Simulation summary

1. WPt₂ [Immm], (101) top surface, current in that plane and perpendicular to [010], single crystal with fully diffuse surfaces: r²SCAN + a Boltzmann size-effect model (remark: not checked against measurements; its bulk resistivity comes from a calculation that missed its lab check) thin-film resistivity at 295 K and 5 nm thickness 60.7 uOhm cm, thin-film resistivity at 295 K and 10 nm thickness 47.5 uOhm cm, thin-film resistivity at 295 K and 20 nm thickness 40.9 uOhm cm
2. YCoSi2 [Cmcm], averaged over orientations, single crystal with fully diffuse surfaces: PBEsol + a Boltzmann size-effect model (remark: not checked against measurements; its bulk resistivity comes from a calculation that missed its lab check) thin-film resistivity at 295 K and 5 nm thickness 53.8 uOhm cm, thin-film resistivity at 295 K and 10 nm thickness 44.4 uOhm cm, thin-film resistivity at 295 K and 20 nm thickness 39.7 uOhm cm, thin-film resistivity at 295 K and 50 nm thickness 37.1 uOhm cm
3. Ni₃Sn₄ [C2/m], (011) top surface, current in that plane and perpendicular to [01-1], single crystal with fully diffuse surfaces: r²SCAN + a Boltzmann size-effect model (remark: not checked against measurements; its bulk resistivity comes from a calculation that missed its lab check) thin-film resistivity at 295 K and 5 nm thickness 53.0 uOhm cm, thin-film resistivity at 295 K and 10 nm thickness 37.6 uOhm cm, thin-film resistivity at 295 K and 20 nm thickness 29.4 uOhm cm